Simulation summary

crystal & space group & case & theory & remark & energy difference ΔE with respect to the P-4m2 ordered configuration [meV per atom] \\
\hline
Hg4SSe2Te & C2 & - & HSE06 & doubtful: it includes the strain energy of another functional's geometry & 0.118 \\
Ga3BP4 & I-42m & I-42m-type ordering & HSE06 & doubtful: it includes the strain energy of another functional's geometry & -59.24 \\
ZrTiMn2Co2 & C2221 & - & r²SCAN & doubtful: it includes the strain energy of another functional's geometry & -41.78 \\
Ti2RhNiAg2Al2 & P4mm & - & HSE06 & doubtful: it includes the strain energy of another functional's geometry & 53.72 \\
Cd4S2SeTe & I-42m & - & HSE06 & - & -3.438 \\
ordered Cs1.5Rb0.5Se & Ibam & - & HISS+SOC & doubtful: it includes the strain energy of another functional's geometry & -2.857 \\
Rb2CaMgSb2 & I4mm & - & N12 & doubtful: it includes the strain energy of another functional's geometry & 11.23 \\
Mn2IrCo2PdGa2 & Pmmm & - & MACE-MPA-0 (machine-learned potential) & - & 28.95 \\
HgCdSeTe & Pmm2 & Pmm2 order with 67% unlike pairs & PBE0-1/3 & doubtful: it includes the strain energy of another functional's geometry & 2.980 \\
ordered AlAs0.75Sb0.25 & I-42m & - & r2SCAN+rVV10 & doubtful: it includes the strain energy of another functional's geometry & -1.341 \\
Ga4NPAs2 & I-42m & - & GFN1-xTB (tight binding) & - & 13.21 \\
Mn2IrCo2PdAl2 & P4mm & - & r²SCAN & doubtful: it includes the strain energy of another functional's geometry & 38.59 \\